Computed values

compound & symmetry & system & functional & remark & electron affinity (EA) [eV] & observed \\
\hline
(11-20) SnSi$_2$Ge$_3$ surface & P3m1, #156 & film thickness: 6.1 Å, termination: H & PBEsol & - & 3.28 & - \\
(110) zincblende cadmium oxide surface & - & film 5.4 angstroms in thickness & PBEsol & - & 4.84 & - \\
(11-20) GaAlNAs surface & P3m1, #156 & film 3.5 angstroms in thickness & LDA & - & 3.34 & - \\
monoclinic GaAlO3 & C2/m & (001) surface, 16.7 Å film & PBEsol & - & 4.78 & - \\
Sn$_2$NBr & Pmn2$_1$, #31 & two-dimensional (2D) nanosheet, 1-layer-thick film & revPBE+D3(BJ) & - & 4.88 & - \\
(10-10) InGaS$_3$ surface & R32, #155 & film 5.5 angstroms in thickness & HSE06@PBE & - & 4.09 & - \\
HfZrO$_4$ (HZO) & I4$_1$/a, #88 & (110) slab, film 5.4 angstroms in thickness & PBEsol & - & 2.39 & - \\
ordered GeS$_{0.25}$Se$_{0.25}$Te$_{0.5}$ & Cm & (010) face, 8.0 Å film & PBEsol & - & 4.12 & - \\
InGaSe2 & R3m & sheet, 1 layer & PBE+D3(BJ) & doubtful & 4.24 & - \\
(0001) beta-germanium nitride surface & P6$_3$/m, #176 & film 4.6 angstroms in thickness & PBE & - & 5.59 & - \\
(10-10) β-tin nitride surface & - & film 7.6 angstroms in thickness & r2SCAN & - & 6.03 & - \\
(100) orthorhombic zinc silicon nitride surface & - & film 10.6 angstroms in thickness & PBE+D3(BJ) & - & 3.27 & - \\
MgO (magnesium oxide) & - & (001) slab, film 4.2 angstroms in thickness & HSE06 & - & 1.69 & MgO (Fm-3m): electron affinity 1 eV \\
GaAlN2 & P4/mmm & (110) surface, 10.4 Å film & HSE06@PBE & - & 3.25 & - \\
Bi$_6$Sb$_2$Se$_7$S$_5$ & - & two-dimensional (2D) nanosheet & HSE06@PBE & doubtful & 4.88 & - \\
(11-20) MgZnO$_2$ surface & P3m1, #156 & film 9.8 angstroms in thickness & LDA & - & 4.12 & - \\
(001) rocksalt scandium nitride surface & - & film 9.0 angstroms in thickness & PBE & - & 3.44 & - \\
(11-20) SnGeSeTe surface & R3m, #160 & film 6.3 angstroms in thickness & r²SCAN+rVV10 & - & 4.19 & - \\
Sn$_2$GeSe$_6$ & C2/m, #12 & two-dimensional (2D) nanosheet, 1-layer-thick film & r²SCAN+D3(BJ) & - & 5.46 & - \\
InAlPAs & Pm & (010) surface, 6.1 Å film & PBE0@PBE & - & 4.35 & - \\
(10-10) Pb$_6$S$_5$Se surface & P-3m1, #164 & film 3.6 angstroms in thickness & HSE06 & doubtful: the step to a band edge, which was taken from another method's bands, may not hold here & 3.41 & - \\
(100) GaAl$_2$P$_3$ surface & I-4m2, #119 & film 7.7 angstroms in thickness & PBEsol & - & 4.40 & - \\
HfSnS4 & - & (110) film, about 8 Å thick ({100} on the underlying cubic axes), with O for the outermost S & LDA & - & 5.41 & - \\
(100) ferroelectric orthorhombic zirconia surface & - & film 10.4 angstroms in thickness & LDA & - & 4.21 & ZrO2 (phase not stated): electron affinity 2.5 eV \\
PtSe2 & - & sheet & HSE06 & - & 4.19 & - \\
2H-SnS2 & P-3m1 & sheet, 2 layers & PBE+D3(BJ) & - & 5.23 & SnS2 (P-3m1): electron affinity 4.16 eV (single crystal, 300 K, slight surface contamination, possible band bending, XPS and IPES) \\
(110) rocksalt aluminum nitride surface & - & film 8.6 angstroms in thickness & LDA & - & 3.63 & AlN (P63mc): electron affinity 1.9 eV \\
InGaSSe & P6$_3$mc, #186 & two-dimensional (2D) nanosheet, thickness of 2 layers & rVV10 & doubtful & 4.91 & - \\
(010) calcium carbide-II surface & - & film 8.2 angstroms in thickness & PBEsol & - & 3.39 & - \\
(100) KLaTi$_2$O$_6$ surface & I-42m, #121 & film 5.5 angstroms in thickness & HSE03 & - & 1.39 & - \\
GeBi$_2$S$_2$Te$_2$ & - & two-dimensional (2D) nanosheet & LDA & doubtful & 5.43 & - \\
zinc-blende GaSb & F-43m & (110) surface, 10.8 Å film & r2SCAN & - & 4.00 & electron affinity 4.06 eV (single crystal, (110) face, photoelectric threshold minus gap) \\